First-principles data

PBEsol predicts that complex of one Si atom on an Pd site and one Pd vacancy in palladium silicide (space group P-62m, No. 189) (remark: the same calculation in r2SCAN missed its lab check on diffusion in compounds; its lowest form is 2 × Pd vacancy plus Si interstitial; a lower path may exist; may depend on the cell's size; the crystal distorts easily, so it may depend on the cell) has a migration barrier (along c) of 1.32 eV, a migration barrier counted from the lowest metastable state on its path (along c) of 1.23 eV and a saddle-point energy relative to the unreconstructed defect (along c) of 1.03 eV. r²SCAN gives complex of one Ir atom on an Si site and one Si vacancy in iridium monosilicide (space group Pnma, No. 62) (remark: this method missed its lab check on diffusion in compounds; the perfect crystal would probably distort at 0 K; the crystal distorts easily, so it may depend on the cell) a migration barrier (along b) of 0.77 eV. r²SCAN predicts that interstitial silicon diffusion in gallium phosphide (path: the lowest for long-range travel, charge 0) (remark: not checked against measurements) has a migration barrier of 0.90 eV. RPBE on r²SCAN geometries predicts that interstitial aluminum diffusion in dimolybdenum carbide (space group Pbcn, No. 60) (axes a < c < b) (remark: not checked against measurements) has a migration barrier (along [001]) of 0.99 eV, a migration barrier (in all three dimensions) of 1.65 eV and a solution energy at the highest saddle (against bulk Al) of 5.44 eV.